DFT results

PET-MAD, by classical dynamics predicts that HfCu2Si2 (I4/mmm) (temperature: 1600) has a mean linear thermal expansion coefficient from 300 to 1600 K by molecular dynamics with a universal interatomic potential of 16.5 ×10⁻⁶ K⁻¹.
PET-MAD, by classical dynamics gives Lu2(CN2)3 (C2/m) (temperature: 1600) a mean linear thermal expansion coefficient from 300 to 1600 K by molecular dynamics with a universal interatomic potential of 4.4 ×10⁻⁶ K⁻¹.